Calculated properties

crystal	system	functional	remark	calculated mean energy of the second-lowest majority-spin W d level in the gap (above the valence band edge) [eV]	calculated bottom of the second-lowest majority-spin W d level in the gap (above the valence band edge) [eV]	calculated top of the second-lowest majority-spin W d level in the gap (above the valence band edge) [eV]	filling of the second-lowest majority-spin W d level in the gap [%]	share on W of the second-lowest majority-spin W d level in the gap [%]
rutile GeO2 (P42/mnm) with W/(W+Ge) = 4.17% (1.5×10²¹ cm⁻³)	periodic neutral doping, host r2SCAN lattice, site symmetry 2/m 2/m 2/m, without spin-orbit coupling	TASK on r2SCAN geometries	not checked against measurements; another form is close in energy, and other methods may prefer it	3.07	3.03	3.11	100	70